Calculated properties

| Formula | System | Theory | Remark | Specific resistance added to the clean boundary's [fΩ m²] | Specific resistance [fΩ m²] | Mean electron reflection probability [%] | Landauer conductance per area [×10¹⁵ S/m²] |
|---|---|---|---|---|---|---|---|
| silicon at a Σ3 (112)[1-10] symmetrical tilt grain boundary in face-centered cubic copper | substituting for Cu, 3.19 solute atoms per nm² | LAK + Landauer transport | the same calculation in r2SCAN missed its lab check on pure metals' clean boundaries; may not be converged | 0.152 | 0.261 | 22.7 | 0.8691 |